Simulation summary

* a Ge dangling bond (backed by two Si and one Ge) near the interface of SiO2 on relaxed Si0.5Ge0.5(001), 0.9 Å into the Si0.5Ge0.5 from interface 1: HSE06 (remark: one site in one model) net magnetic moment (spin only) in charge state -1 0.00 μB, nearest-neighbour distance of the Ge atom (Ge–Si), q = -1 2.451 Å, IAO partial charge on Ge (charge state -1) -0.31 e
* I_S defect in a free-standing 1T-SnS₂ monolayer: HSE06 (remark: such sites, shapes and spins missed their lab check) net magnetic moment from spin at q = -1 0.0 μB, shortest I–Sn bond length, charge state -1 3.06 Å, Bader partial charge on the I atom, cell charge -1 -0.43 e
* near-interface Si dangling bond (three Si–C back bonds) in polar-face 4H-SiC/SiO₂ after F addition, at a depth of 0.8 Å in 4H-SiC, measured from interface 1 between its Si face (0001) and SiO₂: HSE06 (remark: one site in one model) net magnetic moment (spin only) in charge state 0 0.00 μB, nearest-neighbour distance of the F atom (F–Si), q = 0 1.59 Å, IAO partial charge on F (charge state 0) -0.52 e
* interstitial S atom inside a free-standing 2H-WS₂ monolayer at −2% biaxial strain: HSE06 (remark: the same atoms are lower as another defect; the spin is unsure; such sites, shapes and spins missed their lab check) net magnetic moment from spin at q = -1 3 μB
* nitrogen substituting for oxygen together with added hydrogen near the amorphous HfO₂/amorphous InGaZn₄O₇ interface, depth in a-InGaZn₄O₇ = 6.7 Å, relative to interface 1: HSE06 (remark: one site in one model; the passivant doesn't stay bonded at the defect; its depth differs with its charge) net magnetic moment (spin only) in charge state +4 2 μB, largest atomic Hirshfeld spin population, on N, charge state +4 1.02 μB
* C on As's site in free-standing monolayer arsenene (buckled honeycomb): HSE06 (remark: such sites, shapes and spins missed their lab check) net magnetic moment from spin at q = -1 0.0 μB, shortest C–As bond length, charge state -1 1.93 Å, Bader partial charge on the C atom, cell charge -1 -1.26 e
* O vacancy with extra NH, near the a-Al₂O₃/a-InGa₃Zn₂O₈ interface, depth in a-Al₂O₃ = 0.7 Å, relative to interface 1: HSE06 (remark: one site in one model) net magnetic moment (spin only) in charge state +2 0.00 μB
* interstitial-type H defect near the boundary of non-crystalline Al₂O₃ on non-crystalline In₃GaZn₂O₈, 0.5 Å from interface 1 in a-In₃GaZn₂O₈, bonded to 1 O for q = +1 and to 1 In + 1 Zn for q = -1: HSE06 (remark: one site in one model; its depth differs with its charge) net magnetic moment (spin only) in charge state +1 0.00 μB, nearest-neighbour distance of the H atom (H–O), q = +1 0.968 Å, IAO partial charge on H (charge state +1) 0.39 e
* S_Mo in free-standing monolayer Janus 2H-MoSSe: HSE06 (remark: such sites, shapes and spins missed their lab check) net magnetic moment from spin at q = +1 1 μB, net magnetic moment from spin at q = 0 0.0 μB, net magnetic moment from spin at q = -1 1 μB, net magnetic moment from spin at q = -2 0.0 μB
* Zr_Hf defect in a free-standing 1T-HfSe₂ monolayer: HSE06 (remark: such sites, shapes and spins missed their lab check) net magnetic moment from spin at q = 0 0.0 μB, shortest Zr–Se bond length, charge state 0 2.69 Å, Bader partial charge on the Zr atom, cell charge 0 2.09 e
* missing O atom with N added, near the boundary of amorphous SiO₂ on amorphous InGaZnO₄ (model 2), depth in a-InGaZnO₄ = 3.2 Å, relative to interface 1: HSE06 (remark: one site in one model) net magnetic moment (spin only) in charge state +1 0.00 μB, nearest-neighbour distance of the N atom (N–O), q = +1 1.503 Å, IAO partial charge on N (charge state +1) -0.85 e
* freestanding monolayer 2H-MoTe₂ with N₂ at the Te site: HSE06 (remark: may be a broken-symmetry spin state; such sites, shapes and spins missed their lab check) net magnetic moment from spin at q = -1 1 μB
* V_O + F near the interface of a-Al₂O₃ on a-InGaZn₄O₇, depth in a-InGaZn₄O₇ = 2.2 Å, relative to interface 1: HSE06 (remark: one site in one model) net magnetic moment (spin only) in charge state +1 0.00 μB, nearest-neighbour distance of the F atom (F–Zn), q = +1 2.095 Å, IAO partial charge on F (charge state +1) -0.79 e
* an In vacancy with added H near the interface of amorphous HfO2 on amorphous In2O3, 3.0 Å into the amorphous In2O3 from interface 1: HSE06 (remark: one site in one model) net magnetic moment (spin only) in charge state -1 1 μB, nearest-neighbour distance of the H atom (H–O), q = -1 0.986 Å, IAO partial charge on H (charge state -1) 0.36 e, largest atomic Hirshfeld spin population, on O, charge state -1 0.63 μB
* V_O near the interface of m-HfO₂ (001) over amorphous SiO₂, 2-coordinated site (all Si) in amorphous SiO₂, 6.2 Å away from interface 2: HSE06 (remark: one site in one model) net magnetic moment (spin only) in charge state +1 1 μB, smallest Si-Si interatomic distance across the vacant site (charge state +1) 4.81 Å, largest atomic Hirshfeld spin population, on Si, charge state +1 0.68 μB
* missing W atom in an unsupported single layer of 2H-WSe₂ under an in-plane biaxial tensile strain of 4%: HSE06 (remark: the spin is unsure; such sites, shapes and spins missed their lab check) net magnetic moment from spin at q = +1 1 μB, net magnetic moment from spin at q = -2 2 μB
* aluminum substituting for gallium together with added fluorine near the amorphous Al₂O₃/amorphous InGaZnO₄ interface, depth in a-InGaZnO₄ = 0.4 Å, relative to interface 1: HSE06 (remark: one site in one model) net magnetic moment (spin only) in charge state 0 1 μB, largest atomic Hirshfeld spin population, on O, charge state 0 0.50 μB
* an O vacancy near the interface of SiO2 on Si0.75Ge0.25(110) strained to Si, 4.7 Å into the amorphous SiO2 from interface 2, at a site bonded to 2 Si: HSE06 (remark: one site in one model) net magnetic moment (spin only) in charge state 0 0.00 μB, smallest Si-Si interatomic distance across the vacant site (charge state 0) 2.38 Å
* V_O–2H complex near the interface of a-HfO₂ on a-InGa₃Zn₂O₈, depth in a-HfO₂ = 2.0 Å, relative to interface 1: HSE06 (remark: one site in one model) net magnetic moment (spin only) in charge state 0 0.00 μB
* missing germanium atom near the interface of pseudomorphic Si₀.₇₅Ge₀.₂₅ on Si(001), d_int = 7.6 Å in Si₀.₇₅Ge₀.₂₅ (interface #1), 1NN shell: 2 Ge, 2 Si: HSE06 (remark: one site in one model) net magnetic moment (spin only) in charge state +2 0.00 μB, min. Si-Ge distance across vacancy (charge state +2) 3.50 Å
* interstitial H near the interface of HfO2 on Si(001), 0.6 Å into the Si from interface 1, the upper (001) face of Si against HfO2, bonded to 1 O at charge +1, bonded to 1 Hf + 1 Si at charge -1: HSE06 (remark: one site in one model; its depth differs with its charge) net magnetic moment (spin only) in charge state +1 0.00 μB, nearest-neighbour distance of the H atom (H–O), q = +1 0.965 Å, IAO partial charge on H (charge state +1) 0.38 e
* a Ga vacancy near the interface of Al2O3 on GaN(0001), 0.8 Å into the GaN from interface 1, the Ga face, (0001), of GaN against Al2O3, at a site bonded to 3 N + 1 O: HSE06 (remark: one site in one model; a broken-symmetry spin state) net magnetic moment (spin only) in charge state 0 1 μB, smallest N-N interatomic distance across the vacant site (charge state 0) 3.59 Å, largest atomic Hirshfeld spin population, on N, charge state 0 0.78 μB
* Cl_S in free-standing puckered monolayer SnS: HSE06 (remark: such sites, shapes and spins missed their lab check) net magnetic moment from spin at q = -1 0.0 μB, shortest Cl–Sn bond length, charge state -1 2.58 Å, Bader partial charge on the Cl atom, cell charge -1 -0.70 e, net magnetic moment from spin at q = -2 1 μB, shortest Cl–Sn bond length, charge state -2 2.52 Å, Bader partial charge on the Cl atom, cell charge -2 -0.70 e
* substitutional Re on the Mo site with an adjacent H adatom in freestanding single-layer 2H-MoS₂: HSE06 (remark: such sites, shapes and spins missed their lab check) net magnetic moment from spin at q = 0 0.0 μB, shortest Re–S bond length, charge state 0 2.31 Å, Bader partial charge on the Re atom, cell charge 0 0.92 e, shortest H–S bond length, charge state 0 1.38 Å, H atom height h relative to the outer atomic plane of the sheet at charge 0 1.12 Å, Bader partial charge on the H atom, cell charge 0 -0.03 e
* a Si vacancy near the interface of SiO2 on Si(001) (model 3), 2.0 Å into the Si from interface 2, at a site bonded to 4 Si: HSE06 (remark: one site in one model; the defect moves or rebonds away from this site) net magnetic moment (spin only) in charge state -2 0.00 μB, smallest Si-Si interatomic distance across the vacant site (charge state -2) 2.39 Å
* an As vacancy near the interface of Al2O3 on cation-terminated In0.5Ga0.5As(001), 4.8 Å into the In0.5Ga0.5As from interface 2, the lower cation-terminated (001) face of In0.5Ga0.5As against Al2O3, at a site bonded to 2 Ga + 2 In: HSE06 (remark: one site in one model) net magnetic moment (spin only) in charge state +1 0.00 μB, smallest In-In interatomic distance across the vacant site (charge state +1) 3.08 Å
* oxygen vacancy near the Si₄O₅N₂/Si(001) interface, 2-coordinated site (all Si) in amorphous Si₄O₅N₂, 2.7 Å away from interface 2: HSE06 (remark: one site in one model) net magnetic moment (spin only) in charge state +1 1 μB, smallest Si-Si interatomic distance across the vacant site (charge state +1) 4.31 Å, largest atomic Hirshfeld spin population, on Si, charge state +1 0.68 μB
* O vacancy near an interface of the HfO₂/SiO₂/Si(001) stack, 0.1 Å into the amorphous SiO2 from interface 2, the first interface of SiO2 with HfO2, at a site bonded to 2 Hf + 1 Si: HSE06 (remark: one site in one model) net magnetic moment (spin only) in charge state 0 0.00 μB, min. Si-Hf distance across vacancy (charge state 0) 2.93 Å
* Bi_Ga in free-standing monolayer GaS: HSE06 (remark: such sites, shapes and spins missed their lab check) net magnetic moment from spin at q = +2 0.0 μB, shortest Bi–S bond length, charge state +2 2.52 Å, Bader partial charge on the Bi atom, cell charge +2 1.11 e, net magnetic moment from spin at q = +1 1 μB, shortest Bi–S bond length, charge state +1 2.60 Å, Bader partial charge on the Bi atom, cell charge +1 0.98 e
* Si dangling bond (backed by two N and one O) with added O near the interface of SiO2 on Si3N4, depth in a-Si₃N₄ = 0.7 Å, relative to interface 2: HSE06 (remark: one site in one model; the passivant also bonds to other atoms) net magnetic moment (spin only) in charge state -1 0.00 μB, nearest-neighbour distance of the O atom (O–Si), q = -1 1.599 Å, IAO partial charge on O (charge state -1) -0.92 e
* In_Bi in free-standing monolayer BiOCl: HSE06 (remark: such sites, shapes and spins missed their lab check) net magnetic moment from spin at q = -1 1 μB, shortest In–O bond length, charge state -1 2.32 Å, Bader partial charge on the In atom, cell charge -1 1.42 e, net magnetic moment from spin at q = -2 0.0 μB, shortest In–O bond length, charge state -2 2.84 Å, Bader partial charge on the In atom, cell charge -2 0.85 e
* In-site W complexed with added H near the boundary between amorphous Al₂O₃ and the (001) face of bixbyite In₂O₃, depth into In₂O₃ (bixbyite) from interface 1: 3.7 Å: HSE06 (remark: one site in one model; the passivant doesn't stay bonded at the defect) net magnetic moment (spin only) in charge state +2 2 μB, largest atomic Hirshfeld spin population, on W, charge state +2 1.54 μB